{"formula": "PdPtCu2", "sg": "Fm-3m, cubic", "xc": "DFT (r2SCAN)", "real dielectric function ε1(633 nm)": -8.9, "ε″(633 nm)": 21}
{"formula": "SrPt2Sb2", "sg": "I4/mmm, tetragonal", "xc": "DFT (r2SCAN)", "real dielectric function ε1(633 nm)": 7.5, "ε″(633 nm)": 19}
{"formula": "LaYB12", "sg": "Fm-3m, cubic", "xc": "DFT (r2SCAN)", "real dielectric function ε1(633 nm)": 2.3, "ε″(633 nm)": 1.2}
{"formula": "La2CuCdAs2O2", "sg": "P-4m2, tetragonal", "xc": "DFT (r2SCAN)", "real dielectric function ε1(633 nm)": 6.4, "ε″(633 nm)": 1.5}
{"formula": "Hf4ZrPd", "sg": "P4/mmm", "xc": "DFT (r2SCAN)", "real dielectric function ε1(633 nm)": -4.2, "ε″(633 nm)": 20}
{"formula": "Y3Rh3InSn2", "sg": "Amm2, orthorhombic", "xc": "DFT (r2SCAN)", "real dielectric function ε1(633 nm)": 5.6, "ε″(633 nm)": 15}
{"formula": "Cu2AuGaSe4", "sg": "I-42m, tetragonal", "xc": "DFT (r2SCAN)", "real dielectric function ε1(633 nm)": 0.51, "ε″(633 nm)": 0.91}
{"formula": "Nb2PdTe6", "sg": "C2/m, monoclinic", "xc": "r2SCAN+rVV10", "real dielectric function ε1(633 nm)": 10, "ε″(633 nm)": 14}
{"formula": "La2IrPt4Ga3", "sg": "P-4m2, tetragonal", "xc": "DFT (r2SCAN)", "real dielectric function ε1(633 nm)": -6.2, "ε″(633 nm)": 18}
{"formula": "ZrPd2Au", "sg": "Pmmn", "xc": "DFT (r2SCAN)", "real dielectric function ε1(633 nm)": 11, "ε″(633 nm)": 19}
{"formula": "MgZr2Al3", "sg": "R-3m", "xc": "DFT (r2SCAN)", "real dielectric function ε1(633 nm)": 2.2, "ε″(633 nm)": 26}
{"formula": "La2Ru5B4", "sg": "Fmmm, orthorhombic", "xc": "DFT (r2SCAN)", "real dielectric function ε1(633 nm)": 4.1, "ε″(633 nm)": 14}
{"formula": "NbAuGaAl", "sg": "Pmmm, orthorhombic", "xc": "DFT (r2SCAN)", "real dielectric function ε1(633 nm)": 9.8, "ε″(633 nm)": 17}
{"formula": "YHf2In4", "sg": "I4/mmm, tetragonal", "xc": "DFT (r2SCAN)", "real dielectric function ε1(633 nm)": 6.0, "ε″(633 nm)": 16}
{"formula": "Zr4ReZn3", "sg": "P4/mmm, tetragonal", "xc": "DFT (r2SCAN)", "real dielectric function ε1(633 nm)": 9.3, "ε″(633 nm)": 24}
{"formula": "BaAu4Sn12", "sg": "Im-3", "xc": "DFT (r2SCAN)", "real dielectric function ε1(633 nm)": -10, "ε″(633 nm)": 32}